Calculated properties

Within GW (G0W0@PBE), GaAlAs2 (P3m1) is found to have a calculated E_g of 1.53 eV.
Within DFT-PBE, a two-dimensional crystal of VSe2 (+1% uniaxial strain along the shortest lattice vector) (remark: not the ground state) is found to have a calculated E_g of 0.00 eV.